Computed values

Q: What does LC-ωPBE give for a dangling-bond center As2O≡In• near the interface between Al₂O₃ and an In-terminated InAs(001) substrate (0.7 Å into the InAs from interface 2, the lower cation-terminated (001) face of InAs against Al2O3, total charge 0, reaction: among the atoms of In• + HF, a step that breaks In-As and F-H and forms In-O, In-H and Al-F) (remark: one path at one site in one model; a more direct path may be much lower; not checked against measurements)?
A: The ΔETS vs. DB⁰ + HF(g) is 1.05 eV.